{"compound": "La3Y2ScTe6", "space_group": "C2/m", "system": "Sc_Y⁰, 36-atom host supercell, chemical potentials taken from the elemental phases", "method": "r2SCAN meta-GGA", "defect formation energy [eV]": 0.61}
{"compound": "In3Ga3Se8", "space_group": "R-3m", "system": "Ga_Se⁰ (next to 1 Ga and 3 In), 28-atom host supercell, chemical potentials taken from the elemental phases", "method": "r2SCAN meta-GGA", "defect formation energy [eV]": 1.57}
{"compound": "Cd2Hg3STe4", "space_group": "Cm", "system": "v_Hg⁰ (site 3 of 3), 30-atom host supercell, chemical potentials taken from the elemental phases", "method": "DFT (PBEsol)", "defect formation energy [eV]": 1.46}
{"compound": "LaMn2BSi2", "space_group": "P4/mmm", "system": "Si_Mn⁰, 24-atom host supercell, chemical potentials taken from the elemental phases", "method": "SevenNet-0 (machine-learned potential)", "defect formation energy [eV]": 0.47}
{"compound": "InHS", "space_group": "P-1", "system": "Li_i⁰, 24-atom host supercell, chemical potentials taken from the elemental phases", "method": "HSE06+D3(BJ)", "remark": "doubtful: it includes the strain energy of another functional's geometry", "defect formation energy [eV]": -0.56}
{"compound": "Cd4ZnSeTe4", "space_group": "I-4m2", "system": "neutral Te-on-Cd antisite (next to 2 Se and 2 Te), 30-atom cell, from the pure elements", "method": "MS-B86bl", "remark": "doubtful: it includes the strain energy of another functional's geometry", "defect formation energy [eV]": 2.65}
{"compound": "CuO", "space_group": "I4/m", "system": "H_i⁰, in the oxygen-rich limit, using a cell of 32 atoms", "method": "r2SCAN meta-GGA", "defect formation energy [eV]": -0.09}
{"compound": "KLiHgF6", "space_group": "P312", "system": "K_i⁰, 27-atom host supercell, chemical potentials taken from the elemental phases", "method": "HSE06 hybrid DFT", "remark": "doubtful: it includes the strain energy of another functional's geometry", "defect formation energy [eV]": -6.52}
{"compound": "NbMo3As6", "space_group": "Cm", "system": "v_Mo⁰ (next to 6 As, 3 Mo and 2 Nb), 30-atom host supercell, chemical potentials taken from the elemental phases", "method": "TM", "remark": "doubtful: it includes the strain energy of another functional's geometry", "defect formation energy [eV]": 2.72}
{"compound": "Cd5Zn5S8Se2", "space_group": "Cm", "system": "v_Se⁰ (site 1 of 2), 40-atom host supercell, chemical potentials taken from the elemental phases", "method": "DFT (PBEsol)", "defect formation energy [eV]": 2.67}
{"compound": "ScMnAlS4", "space_group": "Imma", "system": "Sc_Mn⁰, 28-atom host supercell, chemical potentials taken from the elemental phases", "method": "HSE06 hybrid DFT", "remark": "doubtful: it includes the strain energy of another functional's geometry", "defect formation energy [eV]": -2.11}
{"compound": "K2AcBiSe4", "space_group": "P2/m", "system": "Se_i⁰, 32-atom host supercell, chemical potentials taken from the elemental phases", "method": "PET-OMat-S (machine-learned potential)", "defect formation energy [eV]": 0.52}
{"compound": "HfSn3O8", "space_group": "P2", "system": "neutral Cu interstitial, 24-atom cell, from the pure elements", "method": "r2SCAN meta-GGA", "defect formation energy [eV]": 4.28}
{"compound": "In5NP2As2", "space_group": "Cm", "system": "v_In⁰ (site 3 of 5), 30-atom host supercell, chemical potentials taken from the elemental phases", "method": "PET-OMat-S (machine-learned potential)", "defect formation energy [eV]": 2.26}
{"compound": "RbLiAg2Br4", "space_group": "I222", "system": "Ag_Rb⁰, 32-atom host supercell, chemical potentials taken from the elemental phases", "method": "DFT-LDA", "remark": "doubtful: it includes the strain energy of another functional's geometry", "defect formation energy [eV]": 4.53}
{"compound": "YAgSeTe", "space_group": "Cmm2", "system": "Te_Se⁰, 32-atom host supercell, chemical potentials taken from the elemental phases", "method": "DFT (PBEsol)", "defect formation energy [eV]": 0.67}